TlCoPaS3 (Cmcm) was studied in r2SCAN, where its per-atom electron population of the occupied Tl(6s) states equals 1.9, its barycentre of the filled part of the Tl 6s band referenced to the Fermi energy equals -5.60 eV, its per-atom electron population of the occupied Tl(6p) states equals 0.8, its per-atom electron population of the occupied Co(3d) states equals 7.7, its barycentre of the filled part of the Co 3d band referenced to the Fermi energy equals -2.47 eV and its per-atom electron population of the occupied Pa(6d) states equals 2.8.